DFT results

Compound & Space group & System & Method & Result & expt. \\
\hline
RuFe & P6$_3$/mmc, hexagonal & - & PBE & density 10.21 g/cm³; energy above competing phases 114 meV/atom; cohesive energy 5.72 eV/atom; states at Fermi level 1.20 per eV per atom & - \\
cubic perovskite PbRbF$_3$ & - & - & r2SCAN & density 5.25 g/cm³; energy above competing phases 66 meV/atom; cohesive energy 3.86 eV/atom & - \\
HfOBr$_2$ & P6$_3$/mmc, hexagonal & - & r2SCAN+rVV10 & density 7.19 g/cm³; energy above competing phases 137 meV/atom; cohesive energy 5.42 eV/atom & - \\
MnFe$_2$InO$_8$H$_4$ & P2$_1$, monoclinic & - & r2SCAN & density 4.92 g/cm³; energy above competing phases 37 meV/atom; cohesive energy 4.46 eV/atom & - \\
TiLi$_2$S$_3$ & C2/m, monoclinic & - & r2SCAN & density 2.66 g/cm³; energy above competing phases -41 meV/atom; cohesive energy 4.33 eV/atom & - \\
Mn$_3$NaO$_6$ & P1, triclinic & - & r2SCAN & density 4.29 g/cm³; cohesive energy 4.81 eV/atom & - \\
AuCsF$_3$ & I4/mmm, tetragonal & - & r2SCAN+rVV10 & density 6.54 g/cm³; energy above competing phases 50 meV/atom; cohesive energy 3.38 eV/atom & - \\
CdFeI4 & I-4 & - & r2SCAN+rVV10 & density 4.83 g/cm³; energy above competing phases 50 meV/atom; cohesive energy 2.49 eV/atom & - \\
ScH$_6$B & Ibam, orthorhombic & - & r2SCAN+D4 & density 1.81 g/cm³; states at Fermi level 0.031 per eV per atom & - \\
Sc$_2$CS & P6$_3$/mmc, hexagonal & - & r2SCAN & density 3.62 g/cm³; cohesive energy 6.20 eV/atom; states at Fermi level 0.015 per eV per atom & - \\
CdHgS$_2$ & P3m1, trigonal & - & r2SCAN & density 6.09 g/cm³; energy above competing phases 19 meV/atom; cohesive energy 2.37 eV/atom & - \\
Cu$_2$As$_2$Te$_3$I$_2$ & P$\bar{3}$m1, trigonal & - & r2SCAN+rVV10 & density 6.09 g/cm³; energy above competing phases 45 meV/atom; cohesive energy 2.83 eV/atom & - \\
VTi$_2$NaSe$_4$ & P$\bar{3}$m1, trigonal & - & r2SCAN+rVV10 & density 5.09 g/cm³; energy above competing phases 43 meV/atom; cohesive energy 4.59 eV/atom & - \\
Ni$_3$Na$_2$KO$_6$ & C2/m, monoclinic & - & r2SCAN+U & density 4.66 g/cm³; energy above competing phases 44 meV/atom & - \\
MnCo$_{2}$H$_{3}$ & I4$_{1}$/amd & - & r2SCAN & density 7.29 g/cm³; cohesive energy 3.29 eV/atom; states at Fermi level 0.275 per eV per atom & - \\
Mg3Cd5 & I4/mmm & - & r2SCAN & density 6.21 g/cm³; energy above competing phases 22 meV/atom; cohesive energy 1.37 eV/atom; states at Fermi level 0.36 per eV per atom & - \\
InIrEu$_2$ & Fm$\bar{3}$m, cubic & - & r2SCAN & density 10.24 g/cm³; energy above competing phases 227 meV/atom; cohesive energy 3.80 eV/atom; states at Fermi level 1.10 per eV per atom & - \\
CaPt4Ge2 & I4/mcm & no spin & r2SCAN & density 12.83 g/cm³; cohesive energy 5.26 eV/atom; states at Fermi level 0.32 per eV per atom & - \\
Hf5CuSb3 & P63/mcm & - & r2SCAN & density 12.16 g/cm³; energy above competing phases -22 meV/atom; cohesive energy 5.36 eV/atom; states at Fermi level 0.42 per eV per atom & - \\
PdBiO$_2$Br & P4mm, tetragonal & spin polarization neglected & r2SCAN+rVV10 & density 7.10 g/cm³; cohesive energy 3.64 eV/atom & - \\
half-Heusler BiMgLi & F$\bar{4}$3m, cubic & - & r2SCAN & density 5.13 g/cm³; energy above competing phases -80 meV/atom; cohesive energy 2.40 eV/atom & - \\
NiSb$_2$Si$_2$O$_{10}$ & P2$_1$/c, monoclinic & - & r2SCAN+U & density 4.77 g/cm³ & - \\
AuI & P4$_2$/ncm, tetragonal & - & r2SCAN+rVV10 & density 8.43 g/cm³; cohesive energy 2.66 eV/atom & density 8.25 g/cm³ (tetragonal), cohesive energy 501 kJ/mol (heats of formation) \\
NaLi2DyI6 & C2 & - & r2SCAN+rVV10 & density 4.37 g/cm³; energy above competing phases 27 meV/atom & - \\
BaCaCu$_{3}$O$_{5}$ & Cmmm & - & r2SCAN & density 5.59 g/cm³; energy above competing phases 25 meV/atom; cohesive energy 4.68 eV/atom & - \\
NbBe$_2$N$_3$ & Cc, monoclinic & - & r2SCAN & density 4.40 g/cm³; energy above competing phases 20 meV/atom; cohesive energy 5.87 eV/atom & - \\
Mn$_2$Na$_3$SbO$_6$ & C2/m, monoclinic & - & r2SCAN & density 4.70 g/cm³; energy above competing phases 43 meV/atom; cohesive energy 4.32 eV/atom & - \\
NH4MoCl4 & C2 & - & r2SCAN+rVV10 & density 2.68 g/cm³; energy above competing phases 4 meV/atom; cohesive energy 3.46 eV/atom & - \\
MnNi$_4$S$_4$ & P$\bar{4}$2m, tetragonal & - & r2SCAN+rVV10 & density 4.86 g/cm³; energy above competing phases 134 meV/atom; cohesive energy 4.40 eV/atom; states at Fermi level 0.35 per eV per atom & - \\
CsTlTe2 & I-4m2 & - & r2SCAN+rVV10 & density 6.04 g/cm³; energy above competing phases 59 meV/atom; cohesive energy 2.68 eV/atom & - \\
trirutile FeMgLiF$_6$ & P4$_2$nm, tetragonal & - & r2SCAN+U & density 3.44 g/cm³; energy above competing phases -11 meV/atom & - \\
CdI2-type MgCl$_2$ & - & - & r2SCAN+rVV10 & density 2.39 g/cm³; energy above competing phases -1445 meV/atom; cohesive energy 3.71 eV/atom & MgCl2 (R-3m): cohesive energy 247.4 kcal/mol (298 K); MgCl2 (chloromagnesite, R-3m): density 2.325 g/cm³ \\